Computed values

When threefold vacancy beside Ti and Sr in HfO2 at Δμ(O) = −1 eV is calculated with VASP (HSE06 single points, Freysoldt), the depth of the first electron is 2.09 eV, the relaxation energy of the first electron is 1.08 eV, the correlation energy U is 0.988 eV and the binding energy is 2.96 eV.